Ca₃STe₂ in P6₃/mmc | PBEsol+D3(BJ) | computed Eg: 1.41 eV
Mg₃CdHgSeTe₄ in Cm | HSE06 | computed Eg: 1.88 eV
Ga3BNAs3 in Cm | r2SCAN+rVV10 | computed Eg: 0.00 eV
Pt₂Pd₃Zn₂, (100)-oriented slab, ~13 Å thick, indexed on the ordered crystal's axes | r²SCAN | computed Eg: 0.00 eV
Ti₄Fe₅Ga(101) in P4/mmm, 5.7-Å-thick slab | r2SCAN+rVV10 (remark: doubtful) | computed Eg: 0.00 eV
MoGe in P2₁3 | PBEsol+DMFT | computed Eg: 0.00 eV
NiAl₅(110) in P4/mmm, 3.9-Å-thick slab | HSE06 | computed Eg: 0.00 eV
Li4Sr4BiSb3 in I4mm | HSE12 | computed Eg: 1.43 eV
Sn₁₄SiC in I4̄2m | r²SCAN | computed Eg: 0.00 eV
Ba2InO3Br in P4/nmm, (100) surface, 4.2 Å film | HSE06 | computed Eg: 2.88 eV
V₄SeS₇ in P3m1 | HSE06+D3(BJ) (remark: doubtful) | computed Eg: 0.31 eV
UMoN₄ in P4/mmm | HSE06 | computed Eg: 0.00 eV
Pt₄CuAl₃(100) in Fmmm, 4.0-Å-thick slab | HSE06 | computed Eg: 0.00 eV
rutile-type molybdenum dioxide(110), 13.9-Å-thick slab | r²SCAN | computed Eg: 0.00 eV
Ba2CdB2O6, (100) film, about 8 Å thick, with Pb for the outermost Ba | LDA | computed Eg: 2.50 eV
HfZr₃N₂(010) in Amm2, 11.4-Å-thick slab | HSE06 | computed Eg: 0.00 eV